Computed values

According to r²SCAN, Rh3Sb2Te2 (space group P21/c) has an electrons per atom (filled shells, Rh 4d) of 8.4, a band centre from the Fermi level (filled shells, Rh 4d) of -2.86 eV, an electrons per atom (filled shells, Sb 5s) of 1.7, a band centre from the Fermi level (filled shells, Sb 5s) of -9.94 eV, an electrons per atom (filled shells, Sb 5p) of 3.1 and a band centre from the Fermi level (filled shells, Sb 5p) of -3.69 eV.

According to r2SCAN+rVV10, monoclinic VTe$_{2}$ (space group C2/m) has an electrons per atom (filled shells, V 3d) of 3.9, a band centre from the Fermi level (filled shells, V 3d) of -1.56 eV, an electrons per atom (filled shells, Te 5s) of 1.9, a band centre from the Fermi level (filled shells, Te 5s) of -11.03 eV, an electrons per atom (filled shells, Te 5p) of 4.3 and a band centre from the Fermi level (filled shells, Te 5p) of -2.68 eV.

At the r2SCAN+rVV10 level, CsRbTl$_{2}$Cl$_{4}$ (space group P2/m) shows an electrons per atom (filled shells, Tl 6p) of 0.7, an electrons per atom (filled shells, Cl 3p) of 5.6 and a band centre from the valence band top (filled shells, Cl 3p) of -1.56 eV.

At the r²SCAN level, La3AuGe3 (space group Imm2) shows an electrons per atom (filled shells, La 5d) of 2.1, a band centre from the Fermi level (filled shells, La 5d) of -2.03 eV, an electrons per atom (filled shells, La 4f) of 0.1, a band centre from the Fermi level (filled shells, La 4f) of -1.62 eV, an electrons per atom (filled shells, Au 5d) of 9.5 and a band centre from the Fermi level (filled shells, Au 5d) of -5.21 eV.

According to r²SCAN, TiNb2Ge (space group Cmcm) has an electrons per atom (filled shells, Ge 4p) of 3.1 and a band centre from the Fermi level (filled shells, Ge 4p) of -3.03 eV.

According to r²SCAN, BaInSi (space group P6$_{3}$/mmc) has an electrons per atom (filled shells, Si 3p) of 3.3 and a band centre from the Fermi level (filled shells, Si 3p) of -2.49 eV.

At the r2SCAN+U level, PbCrO(BO3) (space group Pnma) shows an electrons per atom (filled shells, Pb 6s) of 1.7, a band centre from the valence band top (filled shells, Pb 6s) of -6.34 eV, an electrons per atom (filled shells, Pb 6p) of 1.0, a band centre from the valence band top (filled shells, Pb 6p) of -3.65 eV, an electrons per atom (filled shells, Cr 3d) of 4.1 and a band centre from the valence band top (filled shells, Cr 3d) of -2.44 eV.

According to r²SCAN, Sc$_{4}$CoNi$_{2}$Au (space group R$\bar{3}$m) has an electrons per atom (filled shells, Sc 3d) of 1.9, a band centre from the Fermi level (filled shells, Sc 3d) of -2.09 eV, an electrons per atom (filled shells, Co 3d) of 7.9, a band centre from the Fermi level (filled shells, Co 3d) of -2.12 eV, an electrons per atom (filled shells, Ni 3d) of 8.8 and a band centre from the Fermi level (filled shells, Ni 3d) of -2.16 eV.

At the r2SCAN+U level, PbBi$_{2}$Fe$_{2}$TiO$_{9}$ (space group Cmm2) shows an electrons per atom (filled shells, O 2p) of 5.0 and a band centre from the valence band top (filled shells, O 2p) of -2.76 eV.

According to r2SCAN+rVV10, C$_{8}$H$_{24}$N$_{4}$P$_{4}$ (space group I4$_{1}$/a) has an electrons per atom (filled shells, C 2p) of 3.6, a band centre from the valence band top (filled shells, C 2p) of -4.87 eV, an electrons per atom (filled shells, H 1s) of 0.6, a band centre from the valence band top (filled shells, H 1s) of -5.02 eV, an electrons per atom (filled shells, P 3p) of 1.6 and a band centre from the valence band top (filled shells, P 3p) of -5.18 eV.

According to r²SCAN, Ti$_{2}$NbGa (space group Cmcm) has an electrons per atom (filled shells, Ga 4p) of 2.6 and a band centre from the Fermi level (filled shells, Ga 4p) of -2.41 eV.

At the r²SCAN level, Cs$_{2}$TiOF$_{4}$ (space group Cmcm) shows an electrons per atom (filled shells, Cs 5p) of 5.9, a band centre from the valence band top (filled shells, Cs 5p) of -5.36 eV, an electrons per atom (filled shells, Ti 3d) of 2.0, a band centre from the valence band top (filled shells, Ti 3d) of -2.14 eV, an electrons per atom (filled shells, O 2p) of 4.8 and a band centre from the valence band top (filled shells, O 2p) of -0.41 eV.

According to r²SCAN, BaSr$_{2}$Ag (space group Cmcm) has an electrons per atom (filled shells, Ba 5p) of 6.0, a band centre from the Fermi level (filled shells, Ba 5p) of -14.67 eV, an electrons per atom (filled shells, Ag 4d) of 9.9 and a band centre from the Fermi level (filled shells, Ag 4d) of -4.99 eV.

At the r2SCAN+U level, Ra$_{2}$NiTe$_{3}$O$_{12}$ (space group R$\bar{3}$m) shows an electrons per atom (filled shells, Ni 3d) of 8.2, a band centre from the valence band top (filled shells, Ni 3d) of -2.00 eV, an electrons per atom (filled shells, Te 5s) of 0.7, a band centre from the valence band top (filled shells, Te 5s) of -10.15 eV, an electrons per atom (filled shells, Te 5p) of 1.3 and a band centre from the valence band top (filled shells, Te 5p) of -6.23 eV.

At the r²SCAN level, monoclinic YNbO$_{4}$ shows an electrons per atom (filled shells, Y 4d) of 1.1, a band centre from the valence band top (filled shells, Y 4d) of -2.85 eV, an electrons per atom (filled shells, Nb 4d) of 2.6, a band centre from the valence band top (filled shells, Nb 4d) of -3.42 eV, an electrons per atom (filled shells, O 2p) of 4.9 and a band centre from the valence band top (filled shells, O 2p) of -2.11 eV.

At the r²SCAN level, YSc$_{2}$ZrO (space group P4/mmm) shows an electrons per atom (filled shells, Y 4d) of 2.2, a band centre from the Fermi level (filled shells, Y 4d) of -1.34 eV, an electrons per atom (filled shells, Sc 3d) of 1.7, a band centre from the Fermi level (filled shells, Sc 3d) of -1.47 eV, an electrons per atom (filled shells, Zr 4d) of 3.1 and a band centre from the Fermi level (filled shells, Zr 4d) of -0.96 eV.

According to r2SCAN+U+rVV10, Cs2WBr2Cl4 (space group I4/mmm, no. 139) has an electrons per atom (filled shells, Cs 5p) of 6.0, a band centre from the valence band top (filled shells, Cs 5p) of -6.78 eV, an electrons per atom (filled shells, W 5d) of 4.2, an electrons per atom (filled shells, Br 4p) of 5.5, a band centre from the valence band top (filled shells, Br 4p) of -1.56 eV and an electrons per atom (filled shells, Cl 3p) of 5.5.

According to r²SCAN, LaMgPtAu (space group R3m) has an electrons per atom (filled shells, La 5d) of 2.3, a band centre from the Fermi level (filled shells, La 5d) of -2.71 eV, an electrons per atom (filled shells, La 4f) of 0.2, a band centre from the Fermi level (filled shells, La 4f) of -2.40 eV, an electrons per atom (filled shells, Pt 5d) of 9.2 and a band centre from the Fermi level (filled shells, Pt 5d) of -3.12 eV.

According to r²SCAN, AlPaGeO6 (space group P-31c, no. 163) has an electrons per atom (filled shells, Ge 4s) of 0.6, a band centre from the valence band top (filled shells, Ge 4s) of -7.25 eV, an electrons per atom (filled shells, Ge 4p) of 0.9, a band centre from the valence band top (filled shells, Ge 4p) of -4.44 eV, an electrons per atom (filled shells, O 2p) of 4.9 and a band centre from the valence band top (filled shells, O 2p) of -2.41 eV.

At the r²SCAN level, K$_{3}$SeF$_{7}$ (space group P4/mbm) shows an electrons per atom (filled shells, K 3p) of 6.0, a band centre from the valence band top (filled shells, K 3p) of -11.09 eV, an electrons per atom (filled shells, Se 4p) of 1.7, a band centre from the valence band top (filled shells, Se 4p) of -6.50 eV, an electrons per atom (filled shells, F 2p) of 5.6 and a band centre from the valence band top (filled shells, F 2p) of -3.05 eV.

At the r2SCAN+U level, Fe$_{2}$OF$_{3}$ (space group Cmcm) shows an electrons per atom (filled shells, Fe 3d) of 5.9, a band centre from the valence band top (filled shells, Fe 3d) of -5.34 eV, an electrons per atom (filled shells, O 2p) of 5.2, a band centre from the valence band top (filled shells, O 2p) of -3.72 eV, an electrons per atom (filled shells, F 2p) of 5.7 and a band centre from the valence band top (filled shells, F 2p) of -5.89 eV.

According to r²SCAN, SrEuAg2S2F2 (space group No. 99) has an electrons per atom (filled shells, S 3p) of 5.0, a band centre from the Fermi level (filled shells, S 3p) of -4.22 eV, an electrons per atom (filled shells, F 2p) of 5.6 and a band centre from the Fermi level (filled shells, F 2p) of -7.08 eV.

At the r²SCAN level, Hf$_{2}$MnAl (space group P4/mmm) shows an electrons per atom (filled shells, Hf 5d) of 3.2, a band centre from the Fermi level (filled shells, Hf 5d) of -2.53 eV, an electrons per atom (filled shells, Mn 3d) of 5.9, a band centre from the Fermi level (filled shells, Mn 3d) of -1.71 eV, an electrons per atom (filled shells, Al 3p) of 2.4 and a band centre from the Fermi level (filled shells, Al 3p) of -3.18 eV.

According to r²SCAN, BaIn$_{2}$O$_{4}$ (space group P2$_{1}$/m) has an electrons per atom (filled shells, O 2p) of 5.1 and a band centre from the valence band top (filled shells, O 2p) of -1.50 eV.